Computed values

CCSD(T)//PBE0-D3(BJ) run on gas-phase reaction SiMe3(NEtMe) → SiMe3(NHMe) + C2H4 (remark: not checked against measurements) finished: activation enthalpy at 298 K (one step) = 274.7 kJ/mol
PBEsol run on 4H-SiC, vacancy-assisted diffusion of substitutional selenium on silicon sites, path: the lowest for long-range travel within one plane, charge -2 (remark: a rival form or path lies close; not checked against measurements) finished: lowest principal value of the saddle's elastic dipole less the ground state's orientation average (positive if it expands the crystal) = -2.1 eV, middle principal value of the saddle's elastic dipole less the ground state's orientation average (positive if it expands the crystal) = 1.7 eV, highest principal value of the saddle's elastic dipole less the ground state's orientation average (positive if it expands the crystal) = 15.1 eV
LAK on r2SCAN geometries run on InGaZnO4 in the amorphous phase, O atom (bonded to 2 In and 1 Zn at 1.91 to 2.11 Å), defect-free, melt-quenched sample 4 (remark: such values missed their lab check; a learned potential made the glass) finished: quadrupole coupling C_Q of ¹⁷O = 3.09 MHz
LAK on r2SCAN geometries run on amorphous In-Ga-Zn-O (In:Ga:Zn = 2:1:2), In atom (bonded to 5 O; 3.39 Å from the defect) at an O vacancy (charge +2; the missing O was bonded to 2 In, 1 Ga and 1 Zn; nearest metals Ga at 2.1 Å, Zn at 2.4 Å, In at 2.4 Å, In at 2.6 Å and Ga at 3.2 Å) (remark: such values missed their lab check, which had only other elements; a learned potential made the glass) finished: quadrupole coupling C_Q of ¹¹⁵In = 168 MHz